DFT results

PBE predicts that TaNb2VO10 (space group P-4, no. 81) (-1.2% biaxial strain in the (001) plane) (remark: doubtful) has an electron effective mass of 1.10 m_e.

PBEsol gives w-BN (space group P6_3mc, no. 186) (+1.5% uniaxial strain along [0001]) an electron effective mass of 0.41 m_e.

r²SCAN+SOC gives MgSnSiO5 (space group Amm2, no. 38) (+2.4% uniaxial strain along [001], other dimensions held) an electron effective mass of 0.36 m_e.

PBEsol gives Pb6SSe2Te3 (space group C2/m) (+3.6% biaxial strain in the (001) plane, other dimensions held) an electron effective mass of 0.12 m_e.